Calculated properties

The vacancy-scandium pair (Vac<sub>N</sub>–Sc<sub>Al</sub>) in wurtzite AlN (P6<sub>3</sub>mc) (charge +2, spin 1/2, about Cs symmetry, nucleus: N with 4 Al at 1.84 to 1.93 Å, 3.55 Å from the atom with the most spin, mean of 2 alike) was studied in DD-PBE0 on HSE06 geometries, where its isotropic ¹⁴N hyperfine coupling a equals 5.39 MHz, its axial ¹⁴N hyperfine coupling b (A∥ = a + 2b) equals 1.09 MHz, its quadrupole coupling eQVzz/h of ¹⁴N equals 0.62 MHz and its net spin on the atom (in its Voronoi cell) equals 0.022 electrons.